Computed values

Crystal, Space group, Case, Functional, Remark, Result
YBaSe₂F, "P4/mmm, No. 123", -3% isotropic strain within the (001) plane, GGA-PBEsol, without LO-TO splitting, ω_max(Γ) 418 cm⁻¹
Hg₃BeMg₂Se₃Te₃, "Cm, No. 8", -, GGA-PBEsol, -, bulk modulus B 44 GPa
GaAl3BAs5, R3m, "+1.5% biaxial strain in the (0001) plane, other dimensions held", GGA-PBEsol, -, total energy per atom referenced to zero strain 5.182 meV/atom; average in-plane stress (σxx + σyy)/2 (tensile > 0) 2.554 GPa
Cd₅MgSe₄Te₂, "P31m, No. 157", -, GGA-PBEsol, -, theoretical minimum vertical band gap 0.668 eV